cuprite-type silver oxide; HSE; calculated lowest direct band-gap energy E$_{dir}$ 1.183 eV; vs expt.: band gap 1.4 eV (direct, approximate)
CuSnO2 (P4mm); r2SCAN+D3(BJ) (remark: doubtful: it includes the strain energy of another functional's geometry); formation enthalpy -0.86 eV per atom
Al$_5$GaSb$_6$ (Cm, no. 8), neutral missing antimony atom ($\mathrm{v_{Sb}}$) (site 6 of 6), 36-atom simulation cell; HSE; net spin magnetic moment per cell 1 μB; largest atomic spin magnetic moment 0.070 μB
Ga$_2$In$_4$As$_2$PSb$_3$ (C2, no. 5); PET-MAD-S 1.6 (machine-learned potential); formation enthalpy -0.29 eV per atom
Bi$_2$LaLi (P4/nmm, no. 129), (100) face, 9.1 Å thin film; r²SCAN; work function 3.73 eV
ordered Sn$_{0.2}$Si$_{0.3}$Ge$_{0.5}$ (C2, no. 5); r²SCAN; formation enthalpy 0.04 eV per atom
AlGa$_2$Sb$_3$ (Cm, no. 8), tellurium at the antimony position ($\mathrm{Te_{Sb}}$) (site 3 of 6), 16.7% Te doping; GGA-PBE; calculated E$_{LUMO}$ − E$_{HOMO}$ 0.000 eV
Hf4TiC5 (C2/m), (100) surface, 13.9 Å film; GGA-PBE; DOS near E$_F$ (about ±0.2 eV) 0.343 states/eV per atom
ordered CoGe$_{0.25}$Si$_{0.75}$ (R3, no. 146), neutral cobalt-on-germanium antisite ($\mathrm{Co_{Ge}}$), 32-atom cell, μ$_i$ = μ$_i$(pure element); GGA-PBEsol; energy of formation 1.32 eV
Si (silicon), substitutional phosphorus ($\mathrm{P_{Si}}$), 1 in every 32 substituted; revPBE; calculated largest energy gap near the Fermi level 0.657 eV; calculated E$_{LUMO}$ − E$_{HOMO}$ 0.000 eV; vs expt.: undoped Si (diamond structure, Fd-3m): band gap 1.12 eV
InSbSe$_3$ (C2/m, no. 12), atomically thin sheet, 1 monolayer; vdW-DF-C09; cleaving energy 0.44 J/m2
rock-salt magnesium selenide (Fm-3m, no. 225), (001) face, 16.3 Å thin film; GGA-PBE; ionisation energy 5.26 eV
monoclinic cobalt monogermanide, (100) face, 11.4 Å thin film; GGA-PBEsol; surface formation energy 2.02 J/m2
MoSiC$_2$ (R3m, no. 160); GGA-PBE (remark: doubtful: the average over energy may be far from the value at the Fermi level itself, and can even change the other way); DOS near E$_F$ (about ±0.4 eV) 0.488 states/eV per atom
hexagonal NiSe (P63/mmc), Al substituting for Ni, 1 in 16; GGA-PBEsol; a-axis length 3.679 Å; lattice parameter c 5.109 Å; avg. dopant–NN distance (8 neighbors) 2.553 Å; relative change in volume per atom 1.612 %
A15 CoV$_3$, neutral missing cobalt atom ($\mathrm{Va_{Co}}$), Co-rich environment, 32 atoms per supercell; MACE-MPA-0 (machine-learned potential); energy of formation 2.99 eV